compound & system & method & remark & result \\
\hline
diamond (carbon) & S–B defect pair (S$_{C}$–B$_{C}$), charge 0, spin 1/2, about Cs symmetry, nucleus: C with 3 C at 1.50 to 1.55 Å and 1 S at 1.70 Å, 1.7 Å from the atom with the most spin, mean of 2 alike & DD-PBE0 on HSE06 geometries & - & isotropic ¹³C hyperfine coupling a 106 MHz; axial ¹³C hyperfine coupling b (A∥ = a + 2b) 10.0 MHz; net spin on the atom (in its Voronoi cell) 0.103 electrons \\
4H-carborundum & O–Ge defect pair (O$_{C}$–Ge$_{Si}$), 4H polytype, charge +1, spin 1/2, on the hexagonal site of C and the quasi-cubic site of Si, about Cs symmetry, nucleus: C with 3 Si at 1.86 to 1.87 Å and 1 Ge at 1.93 Å, 1.93 Å from the atom with the most spin & r2SCAN on HSE06 geometries & in a test radical the isotropic part was over 25% off the all-electron value & isotropic ¹³C hyperfine coupling a 16.5 MHz; axial ¹³C hyperfine coupling b (A∥ = a + 2b) 5.71 MHz \\